{"compound": "CuCo4Ta", "space_group": "No. 216", "system": "point defect Fe_Cu, on 1 of 4 sublattice sites", "method": "DFT-r2SCAN", "density of states within about 0.4 eV of the Fermi level [states/eV per atom]": 0.955, "spin polarisation near the Fermi level [%]": -52.32, "net spin moment of the cell [μB]": 25.62, "largest spin moment on one atom [μB]": 3.118}
{"compound": "NiNbB2", "space_group": "No. 62", "method": "HSE12s", "remark": "doubtful: the average over energy may be far from the value at the Fermi level itself, and can even change the other way", "density of states within about 0.4 eV of the Fermi level [states/eV per atom]": 0.270}
{"compound": "WTaSe3Te", "space_group": "No. 156", "system": "point defect Bi_Ta (next to 3 Se and 3 Te), on 1 of 8 sublattice sites", "method": "optB86b-vdW", "remark": "doubtful: the cells may differ in a second way, such as a distortion that only some of them made, so their differences needn't come from the stated change", "density of states within about 0.4 eV of the Fermi level [states/eV per atom]": 0.355}
{"compound": "Sc4RuRh2Sn", "space_group": "R-3m", "method": "BEEF-vdW", "density of states within about 0.4 eV of the Fermi level [states/eV per atom]": 0.532}
{"compound": "Pt6Ir2GeSi7", "space_group": "No. 6", "system": "neutral point defect V_Pt (site 3 of 6), 32-atom host supercell", "method": "DFT-HSE06", "density of states within about 0.4 eV of the Fermi level [states/eV per atom]": 0.146}
{"compound": "Mo4TaSe10", "space_group": "No. 1", "system": "vanadium incorporated on the Mo sublattice (site 3 of 4), on 1 of 8 sublattice sites", "method": "DFT-PBEsol", "density of states within about 0.4 eV of the Fermi level [states/eV per atom]": 0.361, "net spin moment of the cell [μB]": 0.000, "largest spin moment on one atom [μB]": 0.000}
{"compound": "D022 VAl3", "space_group": "I4/mmm", "system": "As substituting for V, 1 in 9", "method": "DFT-r2SCAN", "density of states within about 0.4 eV of the Fermi level [states/eV per atom]": 0.312}
{"compound": "SnTa4C2As", "space_group": "No. 187", "system": "neutral point defect Sn_As, 32-atom host supercell", "method": "r2SCAN+SOC", "density of states within about 0.4 eV of the Fermi level [states/eV per atom]": 0.368}
{"compound": "Pt3CoFe2", "space_group": "No. 65", "method": "DFT-r2SCAN", "density of states within about 0.4 eV of the Fermi level [states/eV per atom]": 0.636, "spin polarisation near the Fermi level [%]": -53.43, "largest spin moment on one atom [μB]": 3.366}
{"compound": "Mo2IrRh5", "space_group": "Amm2", "method": "HISS", "density of states within about 0.4 eV of the Fermi level [states/eV per atom]": 0.578}
{"compound": "Fr2CuF5", "space_group": "P4/mmm", "system": "neutral Fr vacancy, 32-atom cell", "method": "TASK", "density of states within about 0.4 eV of the Fermi level [states/eV per atom]": 0.266, "spin polarisation near the Fermi level [%]": 67.81, "net spin moment of the cell [μB]": 4.499, "largest spin moment on one atom [μB]": 0.696}
{"compound": "Hf5Sn4", "space_group": "P63/mcm", "method": "DFT-PBEsol", "density of states within about 0.4 eV of the Fermi level [states/eV per atom]": 0.522}
{"compound": "B20 AlPd", "system": "point defect Fe_Al, on 1 of 16 sublattice sites", "method": "DFT-r2SCAN", "density of states within about 0.4 eV of the Fermi level [states/eV per atom]": 0.286, "spin polarisation near the Fermi level [%]": 1.52, "net spin moment of the cell [μB]": 3.932, "largest spin moment on one atom [μB]": 3.491}
{"compound": "SrLa2P", "space_group": "Cm", "system": "neutral Sr vacancy, 36-atom cell", "method": "DFT-r2SCAN", "density of states within about 0.4 eV of the Fermi level [states/eV per atom]": 1.226}
{"compound": "Ni3PtFe3Mn", "space_group": "No. 44", "system": "point defect Zn_Ni (site 2 of 3), dopant: Zn, 8.33%", "method": "DFT-PBEsol", "density of states within about 0.4 eV of the Fermi level [states/eV per atom]": 1.043, "spin polarisation near the Fermi level [%]": -2.04, "net spin moment of the cell [μB]": 49.01, "largest spin moment on one atom [μB]": 2.778}
{"compound": "Sn2YMg", "space_group": "No. 121", "method": "DFT-HSE06", "density of states within about 0.4 eV of the Fermi level [states/eV per atom]": 0.211}
{"compound": "Hf3S2SeTe3", "space_group": "No. 8", "system": "neutral point defect V_Hf (next to 3 S, 2 Se and 1 Te), 27-atom host supercell", "method": "rVV10", "remark": "doubtful: the cell, or its vacuum, may be too small for this result", "density of states within about 0.4 eV of the Fermi level [states/eV per atom]": 0.108}
{"compound": "Ru3Mn3V2", "space_group": "No. 160", "system": "neutral point defect Vac_Ru (site 2 of 3), 32-atom host supercell", "method": "r2SCAN+rVV10", "remark": "doubtful", "density of states within about 0.4 eV of the Fermi level [states/eV per atom]": 0.827, "spin polarisation near the Fermi level [%]": 1.30, "net spin moment of the cell [μB]": 41.82, "largest spin moment on one atom [μB]": 3.838}
{"compound": "Zn10AuPd3Mg2", "space_group": "No. 8", "method": "DFT-HSE06", "density of states within about 0.4 eV of the Fermi level [states/eV per atom]": 0.250, "energy of mixing from MgPd2Zn5 and MgAu2Zn5 in the Immm structure [meV/atom]": 0.853}
{"compound": "ZnRh3La2Si4", "space_group": "No. 115", "system": "point defect Au_Rh (5-fold site), on 1 of 12 sublattice sites", "method": "optB88-vdW", "density of states within about 0.4 eV of the Fermi level [states/eV per atom]": 0.574}
{"compound": "Ir5Sc2B4", "space_group": "No. 69", "system": "neutral point defect V_B, 33-atom host supercell", "method": "DFT-PBEsol", "density of states within about 0.4 eV of the Fermi level [states/eV per atom]": 0.300}
{"compound": "AuNiMn6Ta4", "space_group": "No. 164", "method": "DFT-HSE06", "density of states within about 0.4 eV of the Fermi level [states/eV per atom]": 0.547, "energy of mixing from Ta2Mn3Au and Ta2Mn3Ni in the P63/mmc structure [meV/atom]": 4.580}
{"compound": "Ta5B2Ge", "space_group": "No. 69", "system": "point defect Nb_Ta (4-fold site), on 1 of 20 sublattice sites", "method": "r2SCAN+SOC", "density of states within about 0.4 eV of the Fermi level [states/eV per atom]": 0.313}
{"compound": "V2ScBaO8", "space_group": "No. 164", "system": "neutral point defect Ba_i, 36-atom host supercell", "method": "DFT-HSE06", "density of states within about 0.4 eV of the Fermi level [states/eV per atom]": 0.218, "spin polarisation near the Fermi level [%]": -34.14, "net spin moment of the cell [μB]": 1, "largest spin moment on one atom [μB]": 0.227}